DFT results

ordered Hf<sub>0.2</sub>Ti<sub>0.8</sub>S<sub>0.8</sub>Se<sub>1.2</sub> (No. 156) was studied in HSE06+D3(BJ), where its ΔE<sub>f</sub> equals -1.4 eV/atom.
Within PBEsol, ordered Ba<sub>0.25</sub>Sr<sub>0.75</sub>CuO<sub>2</sub> (No. 8) is found to have a ΔE<sub>f</sub> of -1.8 eV/atom.